{"formula": "PdTa2O6", "sg": "P-421m", "xc": "SevenNet-0 (machine-learned potential)", "energy relative to the P42/mnm ordering [meV/atom]": -17.04}
{"formula": "MgBi2O6", "sg": "Cmmm", "xc": "DFT-r2SCAN", "energy relative to the P42/mnm ordering [meV/atom]": 55.53}